{"formula": "TiMoGe", "sg": "Pmm2", "case": "fixed TiNbGe cell", "xc": "GGA-PBEsol", "remark": "doubtful", "isotropically averaged Drude plasma energy [eV]": 2.696}
{"formula": "CaMg2Au3", "sg": "P4/mmm", "xc": "RPA@r2SCAN", "formation energy [eV per atom]": -0.60}